Calculated properties

Q: What does HISS give for interstitial O near the interface of amorphous HfO2 on monolayer MoS2 (0.1 Å into the monolayer MoS2 from interface 2, bonded to 3 Hf at charge +2, bonded to 3 Hf at charge -2) (remark: one site in one model; a metastable level in HSE06; the defect moves or rebonds away from this site; its depth differs with its charge; the same calculation in HSE06 missed its lab check)?
A: The ε(-1/-2) − E_VBM (monolayer MoS2) is 1.26 eV.